When SnPbGe2 (space group Pm) is calculated with PET-MAD-S 1.6 (machine-learned potential), the bulk modulus is 47 GPa.

When AlGa2SbAs2 (space group Cm) is calculated with PET-OMAD-S (machine-learned potential), the bulk modulus is 59 GPa.

We ran PET-OMAD-S (machine-learned potential) on ordered Cd0.3Hg0.5Zn0.2Te (space group P1) and found that its bulk modulus is 42 GPa.

We ran SevenNet-l3i5 (machine-learned potential) on BiGaSrBa5O2 (space group Pmm2) and found that its bulk modulus is 30 GPa.

We ran SevenNet-0 (machine-learned potential) on ordered MgSn0.5Si0.25Ge0.25N2 (space group P1) and found that its bulk modulus is 137 GPa.

We ran MEAM (force field) on intermetallic MnCo3 (space group P4/mmm) and found that its bulk modulus is 187 GPa.

When In5As4Sb (space group I-4m2) is calculated with DFT (PBEsol), the bulk modulus is 53 GPa.

We ran PET-OMAD-S (machine-learned potential) on the titanium tantalum aluminum carbide Ti3Ta3Al2C4 (space group P3m1) and found that its bulk modulus is 168 GPa.

When ordered YSc0.5Al0.5N2 (space group R-3m) is calculated with SevenNet-0 (machine-learned potential), the bulk modulus is 194 GPa.

When ordered Ge0.8Sn0.2 (space group Imm2) is calculated with PET-MAD-S 1.6 (machine-learned potential), the bulk modulus is 55 GPa.

We ran MACE-MPA-0 (machine-learned potential) on Ti5C2N3 (space group Immm) and found that its bulk modulus is 280 GPa.

We ran DFT-LDA on Sr2Bi2O4BrCl (space group Amm2) and found that its bulk modulus is 50 GPa.

When Hf3CN2 (space group Immm) is calculated with MACE-MPA-0 (machine-learned potential), the bulk modulus is 294 GPa.

We ran SevenNet-l3i5 (machine-learned potential) on intermetallic BaCa5 (space group C2/m) and found that its bulk modulus is 14 GPa.

We ran EAM (force field) on TiMo4 (space group Fmmm) and found that its bulk modulus is 218 GPa.

When ordered Ga0.75Al0.25As0.25P0.5Sb0.25 (space group Pmm2) is calculated with PET-OMat-S (machine-learned potential), the bulk modulus is 62 GPa.